Relaxed structures from a DFT study of Li on Zn's site at the Zn core of the 30° Shockley partial in ZnS (F-43m)

They can include metastable forms and reference structures, such as a clean host or a free molecule. Learned potentials proposed many of the starting structures, and made any amorphous part.

The defect in the perfect supercell (LiS288Zn287, charge -1), relaxed in r2SCAN:
576
Lattice="19.8046 -18.672 0 19.8046 18.672 0 0 0 15.2456" pbc="T T T"
S 19.806 -16.338 0
Zn 22.005 -15.56 0
S 15.404 -13.225 0
S 22.005 -13.227 0
Zn 17.604 -12.45 0
Zn 24.207 -12.446 -0.001
S 11.002 -10.113 0
S 17.603 -10.114 0
S 24.203 -10.115 0.001
Zn 13.203 -9.338 0
Zn 19.806 -9.337 0
S 13.203 -7.003 0
S 19.803 -7.003 0
S 26.391 -7.001 0.008
Zn 8.802 -6.224 0
Zn 15.404 -6.225 0
Zn 22.007 -6.225 -0.001
S 8.803 -3.89 0
S 15.404 -3.891 0
S 22.005 -3.89 0
S 28.609 -3.892 0.002
Zn 4.4 -3.112 0
Zn 11.003 -3.112 0
Zn 17.606 -3.113 0
S 4.402 -0.778 0.001
S 11.003 -0.779 0
S 17.605 -0.78 0
S 24.206 -0.778 -0.001
S 30.801 -0.763 0.008
S 37.411 -0.779 0
Zn 6.602 0.001 0
Zn 13.204 0.001 0
Zn 19.806 0 -0.001
S 6.603 2.333 0
S 13.204 2.331 0
S 19.805 2.333 -0.001
S 26.406 2.334 0
S 33.008 2.337 0.001
Zn 8.804 3.115 0
Zn 15.404 3.114 -0.001
Zn 22.005 3.113 -0.001
Zn 28.607 3.111 0
Zn 35.207 3.109 -0.001
S 8.804 5.443 0
S 15.403 5.442 -0.001
S 22.005 5.446 -0.001
S 28.605 5.449 0
Zn 17.599 6.23 -0.001
Zn 24.204 6.224 0
Zn 30.807 6.222 0
S 17.602 8.559 -0.001
S 24.206 8.559 -0.001
Zn 19.797 9.339 -0.001
Zn 26.404 9.336 0
Zn 13.208 9.373 0.007
S 13.218 11.659 0.02
S 19.808 11.672 -0.001
S 26.408 11.671 0
Zn 15.37 12.431 0.008
Zn 22.002 12.448 -0.001
S 22.007 14.783 0
Zn 19.802 18.669 0.001
Zn 18.702 -15.563 1.905
S 18.704 -13.227 1.906
S 25.308 -13.225 1.905
Zn 14.303 -12.45 1.906
Zn 20.905 -12.449 1.905
S 14.303 -10.114 1.906
S 20.903 -10.115 1.906
S 27.508 -10.111 1.903
Zn 9.902 -9.336 1.906
Zn 16.504 -9.338 1.906
Zn 23.107 -9.335 1.905
Zn 29.717 -9.322 1.893
S 9.903 -7.002 1.905
S 16.503 -7.003 1.906
S 23.098 -7.002 1.909
S 29.707 -6.996 1.903
Zn 12.103 -6.225 1.905
Zn 18.705 -6.226 1.905
Zn 25.304 -6.224 1.907
Zn 31.932 -6.241 1.876
S 5.503 -3.889 1.906
S 12.104 -3.891 1.906
S 18.704 -3.891 1.905
S 25.304 -3.888 1.908
S 31.901 -3.892 1.903
Zn 7.702 -3.111 1.906
Zn 14.304 -3.112 1.905
Zn 20.907 -3.113 1.905
Zn 27.515 -3.118 1.896
Zn 34.098 -3.126 1.893
S 1.102 -0.777 1.907
S 7.703 -0.778 1.906
S 14.304 -0.78 1.906
S 20.905 -0.779 1.905
S 27.504 -0.777 1.907
S 34.106 -0.781 1.904
Zn 3.3 0 1.906
Zn 9.903 0.002 1.906
Zn 16.505 0 1.905
Zn 23.108 -0.001 1.904
Zn 29.706 0.002 1.907
Zn 36.303 -0.007 1.903
S 3.302 2.334 1.906
S 9.903 2.332 1.906
S 16.505 2.331 1.905
S 23.105 2.334 1.905
S 29.704 2.341 1.909
S 36.308 2.332 1.906
Zn 5.503 3.115 1.905
Zn 12.104 3.116 1.905
Zn 18.704 3.114 1.905
Zn 25.307 3.111 1.905
Zn 31.907 3.109 1.905
S 12.103 5.443 1.905
S 18.704 5.445 1.904
S 25.305 5.447 1.905
S 31.907 5.447 1.907
Zn 7.706 6.232 1.903
Zn 14.305 6.224 1.908
Zn 20.902 6.226 1.905
Zn 27.505 6.224 1.905
S 14.308 8.544 1.911
S 20.905 8.559 1.904
S 27.506 8.56 1.905
Zn 16.497 9.341 1.907
Zn 23.103 9.337 1.905
S 16.518 11.67 1.911
S 23.108 11.671 1.905
Zn 18.705 12.447 1.908
Zn 25.306 12.449 1.905
S 18.707 14.783 1.905
Zn 20.902 15.559 1.905
S 19.805 -16.339 3.811
Zn 22.005 -15.56 3.811
S 15.403 -13.228 3.811
S 22.006 -13.226 3.811
Zn 17.603 -12.451 3.811
Zn 24.209 -12.445 3.81
S 11.002 -10.114 3.812
S 17.603 -10.116 3.812
S 24.206 -10.113 3.811
Zn 13.202 -9.338 3.812
Zn 19.805 -9.337 3.812
Zn 26.413 -9.332 3.808
S 13.203 -7.003 3.811
S 19.801 -7.003 3.812
S 26.404 -6.999 3.812
Zn 8.803 -6.223 3.811
Zn 15.403 -6.225 3.811
Zn 22.004 -6.224 3.813
Zn 28.615 -6.225 3.802
S 8.804 -3.89 3.811
S 15.404 -3.892 3.811
S 22.003 -3.889 3.812
S 28.604 -3.888 3.812
S 35.206 -3.892 3.809
Zn 4.4 -3.111 3.811
Zn 11.004 -3.111 3.811
Zn 17.605 -3.114 3.811
Zn 24.208 -3.112 3.811
Zn 30.811 -3.12 3.802
S 4.403 -0.777 3.812
S 11.004 -0.779 3.812
S 17.605 -0.781 3.811
S 24.203 -0.776 3.811
S 30.804 -0.777 3.812
S 37.408 -0.78 3.811
Zn 6.602 0.002 3.812
Zn 13.204 0.001 3.812
Zn 19.806 0 3.81
Zn 26.407 -0.002 3.81
Zn 33.006 -0.008 3.808
S 6.603 2.335 3.811
S 13.204 2.332 3.811
S 19.805 2.333 3.81
S 26.404 2.336 3.812
S 33.006 2.332 3.811
Zn 8.804 3.118 3.811
Zn 15.405 3.11 3.812
Zn 22.005 3.113 3.81
Zn 28.605 3.113 3.813
Zn 35.206 3.107 3.811
S 8.804 5.448 3.811
S 15.407 5.438 3.814
S 22.005 5.446 3.81
S 28.604 5.45 3.812
Zn 11.007 6.233 3.809
Zn 17.604 6.226 3.812
Zn 24.204 6.225 3.811
Zn 30.806 6.222 3.812
S 11.004 8.561 3.809
S 17.608 8.556 3.812
S 24.206 8.559 3.811
Zn 13.208 9.342 3.807
Zn 19.803 9.337 3.812
Zn 26.405 9.337 3.811
S 13.203 11.671 3.819
S 19.813 11.67 3.814
S 26.408 11.671 3.811
Zn 15.4 12.441 3.807
Zn 22.007 12.448 3.812
S 22.008 14.783 3.812
Zn 17.597 15.554 3.809
Zn 19.801 18.669 3.811
Zn 18.703 -15.563 5.717
S 18.704 -13.227 5.717
S 25.307 -13.225 5.717
Zn 14.302 -12.452 5.717
Zn 20.906 -12.448 5.717
S 14.302 -10.116 5.717
S 20.905 -10.114 5.717
S 27.508 -10.111 5.717
Zn 9.901 -9.336 5.717
Zn 16.503 -9.338 5.717
Zn 23.109 -9.335 5.717
S 9.903 -7.002 5.717
S 16.501 -7.004 5.717
S 23.103 -7.001 5.717
S 29.703 -6.998 5.717
Zn 12.103 -6.225 5.717
Zn 18.703 -6.225 5.717
Zn 25.31 -6.224 5.717
Zn 31.909 -6.226 5.716
S 5.504 -3.889 5.717
S 12.104 -3.891 5.717
S 18.703 -3.891 5.717
S 25.303 -3.888 5.717
S 31.903 -3.888 5.717
Zn 7.703 -3.11 5.717
Zn 14.304 -3.113 5.717
Zn 20.906 -3.112 5.717
Zn 27.51 -3.115 5.717
Zn 34.104 -3.121 5.717
S 1.1 -0.778 5.717
S 7.704 -0.777 5.717
S 14.304 -0.781 5.717
S 20.903 -0.778 5.717
S 27.504 -0.777 5.717
S 34.106 -0.781 5.717
Zn 3.299 0 5.717
Zn 9.904 0.003 5.717
Zn 16.506 -0.003 5.717
Zn 23.105 0 5.716
Zn 29.708 -0.004 5.717
Zn 36.304 -0.007 5.717
S 3.302 2.334 5.717
S 9.904 2.334 5.717
S 16.506 2.328 5.717
S 23.103 2.335 5.717
S 29.704 2.335 5.717
S 36.308 2.332 5.717
Zn 5.502 3.115 5.717
Zn 12.105 3.117 5.717
Zn 18.705 3.112 5.717
Zn 25.305 3.112 5.717
Zn 31.906 3.107 5.717
S 12.104 5.446 5.717
S 18.707 5.443 5.717
S 25.304 5.448 5.717
S 31.906 5.445 5.717
Zn 7.706 6.23 5.717
Zn 14.306 6.227 5.717
Zn 20.904 6.225 5.717
Zn 27.504 6.226 5.717
S 14.306 8.555 5.717
S 20.908 8.557 5.717
S 27.505 8.561 5.717
Zn 9.91 9.342 5.716
Zn 16.503 9.337 5.717
Zn 23.105 9.337 5.717
S 16.508 11.669 5.717
S 23.112 11.671 5.717
Zn 18.702 12.446 5.717
Zn 25.308 12.45 5.717
S 18.704 14.781 5.717
Zn 20.901 15.558 5.717
S 19.805 -16.339 7.623
Zn 22.005 -15.56 7.623
S 15.403 -13.228 7.623
S 22.006 -13.226 7.622
Zn 17.603 -12.451 7.623
Zn 24.208 -12.445 7.623
S 11.002 -10.114 7.623
S 17.603 -10.116 7.623
S 24.207 -10.113 7.622
Zn 13.202 -9.338 7.623
Zn 19.805 -9.337 7.623
Zn 26.413 -9.332 7.625
S 13.203 -7.003 7.623
S 19.801 -7.003 7.622
S 26.404 -7 7.621
Zn 8.803 -6.223 7.623
Zn 15.403 -6.225 7.623
Zn 22.004 -6.224 7.621
Zn 28.615 -6.226 7.633
S 8.804 -3.89 7.623
S 15.404 -3.892 7.623
S 22.003 -3.889 7.622
S 28.604 -3.888 7.622
S 35.206 -3.892 7.625
Zn 4.4 -3.111 7.623
Zn 11.004 -3.111 7.623
Zn 17.605 -3.114 7.623
Zn 24.208 -3.112 7.623
Zn 30.812 -3.12 7.633
S 4.403 -0.777 7.623
S 11.004 -0.779 7.622
S 17.605 -0.781 7.623
S 24.203 -0.776 7.622
S 30.804 -0.777 7.621
S 37.408 -0.78 7.623
Zn 6.602 0.002 7.623
Zn 13.204 0.001 7.623
Zn 19.806 0 7.623
Zn 26.407 -0.002 7.623
Zn 33.006 -0.008 7.626
S 6.603 2.335 7.622
S 13.204 2.332 7.622
S 19.805 2.333 7.623
S 26.404 2.336 7.622
S 33.006 2.332 7.623
Zn 8.804 3.117 7.623
Zn 15.405 3.11 7.622
Zn 22.005 3.112 7.624
Zn 28.605 3.113 7.621
Zn 35.206 3.107 7.623
S 8.804 5.448 7.623
S 15.407 5.438 7.62
S 22.005 5.446 7.624
S 28.604 5.45 7.622
Zn 11.007 6.233 7.624
Zn 17.604 6.226 7.622
Zn 24.204 6.225 7.624
Zn 30.806 6.222 7.623
S 11.004 8.561 7.624
S 17.608 8.556 7.622
S 24.206 8.559 7.623
Zn 13.208 9.342 7.627
Zn 19.803 9.337 7.622
Zn 26.405 9.337 7.623
S 13.203 11.67 7.613
S 19.813 11.67 7.62
S 26.408 11.671 7.623
Zn 15.4 12.441 7.627
Zn 22.007 12.448 7.622
S 22.008 14.783 7.622
Zn 17.597 15.554 7.625
Zn 19.801 18.669 7.623
Zn 18.702 -15.563 9.529
S 18.704 -13.227 9.528
S 25.308 -13.225 9.528
Zn 14.303 -12.45 9.528
Zn 20.905 -12.449 9.528
S 14.303 -10.114 9.528
S 20.903 -10.115 9.528
S 27.509 -10.111 9.53
Zn 9.902 -9.336 9.529
Zn 16.504 -9.338 9.528
Zn 23.107 -9.335 9.529
Zn 29.717 -9.323 9.54
S 9.903 -7.002 9.529
S 16.503 -7.003 9.528
S 23.098 -7.002 9.525
S 29.707 -6.996 9.531
Zn 12.103 -6.225 9.529
Zn 18.705 -6.226 9.528
Zn 25.304 -6.224 9.527
S 5.503 -3.889 9.528
S 12.104 -3.891 9.528
S 18.704 -3.891 9.529
S 25.304 -3.888 9.526
S 31.902 -3.892 9.531
Zn 7.702 -3.111 9.528
Zn 14.304 -3.112 9.528
Zn 20.907 -3.113 9.529
Zn 27.515 -3.118 9.538
Zn 34.099 -3.126 9.541
S 1.102 -0.777 9.528
S 7.703 -0.778 9.528
S 14.304 -0.78 9.528
S 20.905 -0.779 9.529
S 27.504 -0.777 9.526
S 34.106 -0.781 9.53
Zn 3.3 0 9.529
Zn 9.903 0.001 9.528
Zn 16.505 0 9.529
Zn 23.108 -0.001 9.53
Zn 29.706 0.002 9.527
Zn 36.303 -0.007 9.531
S 3.302 2.334 9.528
S 9.903 2.332 9.528
S 16.505 2.331 9.529
S 23.105 2.334 9.529
S 29.704 2.341 9.525
S 36.308 2.332 9.529
Zn 5.503 3.115 9.529
Zn 12.104 3.116 9.528
Zn 18.704 3.114 9.529
Zn 25.307 3.111 9.529
Zn 31.907 3.109 9.529
S 12.103 5.443 9.528
S 18.704 5.445 9.529
S 25.305 5.447 9.529
S 31.907 5.447 9.528
Zn 7.706 6.232 9.531
Zn 14.306 6.223 9.526
Zn 20.902 6.226 9.529
Zn 27.505 6.224 9.529
S 14.308 8.544 9.522
S 20.905 8.559 9.529
S 27.506 8.56 9.529
Zn 16.497 9.341 9.527
Zn 23.103 9.337 9.529
S 16.519 11.67 9.522
S 23.108 11.671 9.529
Zn 18.705 12.447 9.526
Zn 25.306 12.449 9.529
S 18.707 14.783 9.529
Zn 20.901 15.559 9.529
Zn 31.932 -6.241 9.555
S 19.806 -16.338 11.434
Zn 22.005 -15.56 11.434
S 15.404 -13.225 11.434
S 22.005 -13.227 11.433
Zn 17.604 -12.45 11.434
Zn 24.207 -12.446 11.434
S 11.002 -10.114 11.434
S 17.603 -10.114 11.434
S 24.203 -10.115 11.433
Zn 13.203 -9.338 11.434
Zn 19.806 -9.337 11.434
Zn 26.411 -9.331 11.439
S 13.203 -7.003 11.434
S 19.803 -7.003 11.434
S 26.391 -7.001 11.426
Zn 8.802 -6.224 11.434
Zn 15.404 -6.225 11.434
Zn 22.007 -6.225 11.434
S 8.803 -3.89 11.434
S 15.404 -3.891 11.434
S 22.005 -3.89 11.434
S 28.609 -3.892 11.431
S 35.208 -3.893 11.439
Zn 4.4 -3.112 11.434
Zn 11.003 -3.112 11.434
Zn 17.606 -3.113 11.434
Zn 24.212 -3.116 11.436
S 4.402 -0.778 11.434
S 11.003 -0.779 11.434
S 17.605 -0.78 11.434
S 24.206 -0.778 11.434
S 30.801 -0.763 11.425
S 37.411 -0.779 11.434
Zn 6.602 0.001 11.434
Zn 13.204 0.001 11.434
Zn 19.806 0 11.434
Zn 26.412 -0.005 11.436
Zn 33.004 -0.006 11.439
S 6.603 2.333 11.434
S 13.204 2.331 11.434
S 19.805 2.333 11.434
S 26.406 2.334 11.434
S 33.008 2.337 11.433
Zn 8.804 3.116 11.434
Zn 15.404 3.114 11.434
Zn 22.005 3.113 11.435
Zn 28.607 3.111 11.434
Zn 35.207 3.109 11.435
S 8.804 5.443 11.434
S 15.404 5.442 11.435
S 22.005 5.446 11.435
S 28.605 5.449 11.434
Zn 11.005 6.239 11.435
Zn 17.599 6.23 11.434
Zn 24.204 6.224 11.435
Zn 30.807 6.222 11.434
S 11.006 8.558 11.438
S 17.602 8.559 11.435
S 24.206 8.559 11.435
Zn 19.797 9.339 11.434
Zn 26.404 9.336 11.434
Zn 13.209 9.373 11.426
S 13.217 11.659 11.412
S 19.808 11.672 11.435
S 26.408 11.671 11.434
Zn 15.37 12.43 11.426
Zn 22.002 12.448 11.435
S 22.007 14.783 11.434
Zn 17.59 15.552 11.436
Zn 19.802 18.669 11.434
Zn 28.616 -6.241 11.466
Zn 30.826 -3.114 11.466
Zn 18.706 -15.56 13.34
S 18.706 -13.224 13.34
S 25.302 -13.232 13.34
Zn 14.303 -12.45 13.34
Zn 20.907 -12.447 13.34
S 14.303 -10.114 13.34
S 20.904 -10.114 13.34
S 27.497 -10.128 13.34
Zn 9.902 -9.337 13.34
Zn 16.504 -9.338 13.34
Zn 23.108 -9.335 13.34
Zn 29.698 -9.3 13.34
S 9.903 -7.002 13.34
S 16.503 -7.003 13.34
S 23.101 -7.002 13.34
S 29.675 -7.013 13.34
Zn 12.103 -6.225 13.34
Zn 18.705 -6.225 13.34
Zn 25.313 -6.229 13.34
Li 31.904 -6.221 13.339
S 5.503 -3.889 13.34
S 12.104 -3.891 13.34
S 18.705 -3.891 13.34
S 25.308 -3.891 13.34
S 31.906 -3.855 13.34
Zn 7.702 -3.111 13.34
Zn 14.304 -3.112 13.34
Zn 20.908 -3.113 13.34
Zn 27.523 -3.124 13.34
Zn 34.07 -3.116 13.34
S 1.102 -0.779 13.34
S 7.703 -0.779 13.34
S 14.304 -0.78 13.34
S 20.905 -0.779 13.34
S 27.508 -0.779 13.34
S 34.118 -0.764 13.34
Zn 3.299 -0.002 13.34
Zn 9.903 0.002 13.34
Zn 16.505 0 13.34
Zn 23.109 -0.002 13.339
Zn 29.713 -0.004 13.34
Zn 36.309 0.001 13.34
S 3.3 2.332 13.34
S 9.903 2.332 13.34
S 16.505 2.331 13.34
S 23.105 2.334 13.34
S 29.705 2.338 13.34
S 36.312 2.339 13.34
Zn 5.501 3.111 13.34
Zn 12.104 3.117 13.34
Zn 18.703 3.115 13.34
Zn 25.307 3.11 13.34
Zn 31.907 3.109 13.34
S 12.103 5.443 13.339
S 18.703 5.446 13.34
S 25.305 5.446 13.34
S 31.907 5.448 13.34
Zn 7.701 6.223 13.339
Zn 14.301 6.237 13.34
Zn 20.901 6.226 13.34
Zn 27.506 6.224 13.34
S 14.299 8.556 13.34
S 20.904 8.559 13.34
S 27.506 8.559 13.34
Zn 16.487 9.348 13.339
Zn 23.101 9.337 13.34
S 16.503 11.675 13.34
S 23.108 11.671 13.34
Zn 18.691 12.446 13.34
Zn 25.305 12.449 13.34
S 18.706 14.783 13.34
Zn 20.9 15.558 13.34
Zn 26.41 -9.33 15.24
Zn 28.616 -6.24 15.214
S 35.209 -3.893 15.241
Zn 24.212 -3.116 15.244
Zn 30.826 -3.114 15.214
Zn 26.412 -0.005 15.243
Zn 33.004 -0.006 15.24
Zn 11.005 6.239 15.244
S 11.005 8.558 15.241
Zn 17.591 15.553 15.244
